DFT results

Calculations on TaTiC₂ (R3̄m, #166) (uniaxial strain ∥ [11̄00]: +2.4%) with PBEsol yield a D(E) averaged from about 0.2 eV below to about 0.2 eV above EF of 0.302 states/eV per atom and an average band velocity magnitude at EF of 6.495 10⁵ m/s.
Calculations on Sc₂ZnSi (P4/mmm, #123) with PBEsol yield a D(E) averaged from about 0.2 eV below to about 0.2 eV above EF of 0.679 states/eV per atom and an average band velocity magnitude at EF of 2.914 10⁵ m/s.
With LDA, we obtain for ScGe (Fm3̄m, #225) a D(E) averaged from about 0.2 eV below to about 0.2 eV above EF of 0.827 states/eV per atom, an average band velocity magnitude at EF of 5.301 10⁵ m/s, a C11 of 207.7 GPa, a C12 of 23.40 GPa and a C44 of -14.13 GPa.
With r2SCAN, we obtain for CoCuAl (Fmmm) a D(E) averaged from about 0.2 eV below to about 0.2 eV above EF of 0.563 states/eV per atom, a spin polarization around the Fermi energy of -36.64 % and a maximum site-projected spin moment of 1.529 μ_B.
With PBE, we obtain for hcp La (P6₃/mmc, #194) a D(E) averaged from about 0.2 eV below to about 0.2 eV above EF of 1.779 states/eV per atom.
Calculations on Ta₂WTiSi₄ (Pmm2, #25) with LAK yield a D(E) averaged from about 0.2 eV below to about 0.2 eV above EF of 0.396 states/eV per atom.
With LDA, we obtain for Pd₂Ni₂GeSi₃ (Pm, #6) a D(E) averaged from about 0.2 eV below to about 0.2 eV above EF of 0.327 states/eV per atom.
Calculations on Ag₂CuTi (P4/mmm, #123) (P = 16 GPa) with PBEsol yield a D(E) averaged from about 0.2 eV below to about 0.2 eV above EF of 1.267 states/eV per atom, an average band velocity magnitude at EF of 2.270 10⁵ m/s, a spin polarization around the Fermi energy of 42.06 % and a maximum site-projected spin moment of 1.043 μ_B.
Calculations on delta-TiH₂ (Fm3̄m, #225) (P = 4.5 GPa) with r2SCAN yield a D(E) averaged from about 0.2 eV below to about 0.2 eV above EF of 0.542 states/eV per atom, an average band velocity magnitude at EF of 2.002 10⁵ m/s, a direction-averaged ωp of 2.984 eV and a product of resistivity and electron mean free path, averaged over directions of 10.83 10⁻¹⁶ Ω m².
With PBEsol, we obtain for NaSn2As2 (R-3m) (+2.4% uniaxial strain along [1-100], other dimensions held) a D(E) averaged from about 0.2 eV below to about 0.2 eV above EF of 0.323 states/eV per atom, a strain energy of 3.244 meV atom⁻¹ and a uniaxial stress (tension positive) of 1.705 GPa.
Calculations on NiAl₂ (P3̄m1, #164) (uniaxial strain ∥ [0001]: -0.8%) with PBEsol yield a D(E) averaged from about 0.2 eV below to about 0.2 eV above EF of 0.413 states/eV per atom, a strain energy of 0.821 meV atom⁻¹ and a uniaxial stress (tension positive) of -2.265 GPa.
Calculations on half-Heusler MgCuSb with PBEsol yield a D(E) averaged from about 0.2 eV below to about 0.2 eV above EF of 0.146 states/eV per atom, a direction-averaged ωp of 2.893 eV and a product of resistivity and electron mean free path, averaged over directions of 39.73 10⁻¹⁶ Ω m².
With r2SCAN+D4, we obtain for rhombohedral perovskite LaCuO₃ a D(E) averaged from about 0.2 eV below to about 0.2 eV above EF of 0.258 states/eV per atom.
Calculations on Co8GeN (P-42m) with PBE+D2 yield a D(E) averaged from about 0.2 eV below to about 0.2 eV above EF of 1.040 states/eV per atom, a spin polarization around the Fermi energy of -35.82 % and a maximum site-projected spin moment of 1.323 μ_B.
Calculations on LaBiFe₂O₆ (R32, #155) (under biaxial strain of -0.8% in the (0001) plane) with PBEsol yield a D(E) averaged from about 0.2 eV below to about 0.2 eV above EF of 0.557 states/eV per atom, a spin polarization around the Fermi energy of -63.29 %, a maximum site-projected spin moment of 2.610 μ_B, a strain energy of 1.422 meV atom⁻¹ and a direction-averaged in-plane stress σip (positive for tension) of -2.292 GPa.
With optB88-vdW, we obtain for rock-salt AgF (Fm-3m) (+1.2% uniaxial strain along [001]) (remark: doubtful) a D(E) averaged from about 0.2 eV below to about 0.2 eV above EF of 0.136 states/eV per atom.